Task: estimate the r²SCAN-L result for AgTeF₆ in Fm3̄m.
Answer: computed VBM–CBM gap 0.00 eV

Task: estimate the DFT (LDA) result for the (112̄0) surface of Cd₂HgSSe₂ in P3m1 (6.4 Å thin film).
Answer: computed VBM–CBM gap 1.24 eV